DFT results

Calculations on Al on Hf's site next to F on O's site in HfZrO4 [Pc] (polar orthorhombic phase, Hf and Zr in alternate (001) planes, charge +1, spin 1/2, on the O site with 2 Hf and 1 Zr at a mean 2.11 Å, about C1 symmetry, nucleus: Zr with 7 O at 2.02 to 2.43 Å, 2.43 Å from the atom with the most spin) with HSE06 (remark: a lower, rearranged state exists; the isotropic part is numerically unsure by about 3 MHz; the isotropic part lacks core polarization) yield a smallest-magnitude principal value of the ⁹¹Zr hyperfine tensor of 7.10 MHz, an intermediate-magnitude principal value of the ⁹¹Zr hyperfine tensor of 7.53 MHz and a ⁹¹Zr hyperfine interaction tensor eigenvalue of greatest magnitude of 8.42 MHz.